Computed values

rVV10 gives monoclinic SnGeTe in #11 a bulk modulus B of 34 GPa.

HSE06 predicts that tetragonal CaSrB4C4 in #97 has a bulk modulus B of 139 GPa.

r2SCAN gives tetragonal Ni5Fe2Cr in #139 (remark: doubtful: it relaxed to a cell whose proportions differ from the given one's by over 8%) a bulk modulus B of 177 GPa.

PBEsol predicts that monoclinic Si2SO3 in #5 has a bulk modulus B of 29 GPa.

PET-OMAD-S (machine-learned potential) gives rhombohedral NbHf2TiC4 in #160 a bulk modulus B of 245 GPa.

SevenNet-l3i5 (machine-learned potential) predicts that Ca6TiO8 in Fm-3m has a bulk modulus B of 100 GPa.

PET-MAD-S 1.6 (machine-learned potential) predicts that tetragonal Bi4Mg2CaSrCs4 in #121 has a bulk modulus B of 16 GPa.

PBEsol+D3(BJ) predicts that Na3TeH in Pm-3m has a bulk modulus B of 29 GPa.

CHGNet 0.3.0 (machine-learned potential) predicts that wurtzite ZnO in #186 has a bulk modulus B of 122 GPa. Measurements on it find a bulk modulus of 143 GPa (hexagonal, polycrystal, 293 K).

HSE06 predicts that monoclinic Lu2La2Te2SeS in #10 has a bulk modulus B of 70 GPa.

PET-OMAD-S (machine-learned potential) predicts that trigonal Ti4CP2N in #164 has a bulk modulus B of 193 GPa.

SevenNet-l3i5 (machine-learned potential) gives orthorhombic Al3NiAuPtZr2Hf in #44 a bulk modulus B of 132 GPa.

LDA predicts that rhombohedral SnGa2CaO6 in #148 has a bulk modulus B of 121 GPa.

PBEsol gives Ag9Cu in P4/m a bulk modulus B of 123 GPa.

SevenNet-0 (machine-learned potential) predicts that tetragonal Cu2Pt3Ni3Fe4 in #139 (remark: doubtful: it relaxed to a cell whose proportions differ from the given one's by over 8%) has a bulk modulus B of 133 GPa.

r2SCAN predicts that orthorhombic Hg2CdS3 in #36 has a bulk modulus B of 59 GPa.

SevenNet-l3i5 (machine-learned potential) predicts that orthorhombic Co2NbTaP2 in #31 has a bulk modulus B of 239 GPa.

r2SCAN predicts that triclinic Ga2ZnS2TeSe in #1 has a bulk modulus B of 46 GPa.

PET-OMAD-S (machine-learned potential) gives orthorhombic AlIrLa in #62 a bulk modulus B of 101 GPa.

PBEsol predicts that cubic AgScFr2Cl6 in #225 has a bulk modulus B of 32 GPa.

PET-MAD-S 1.6 (machine-learned potential) gives monoclinic LaCN2Cl in #11 a bulk modulus B of 76 GPa.

PET-OMat-S (machine-learned potential) predicts that trigonal Ni5Pd2Co7 in #156 has a bulk modulus B of 184 GPa.

Stillinger-Weber (force field) gives ZnCd3Hg2S4Se2 in P1 a bulk modulus B of 63 GPa.

PBEsol predicts that tetragonal MoTa5 in #123 has a bulk modulus B of 219 GPa.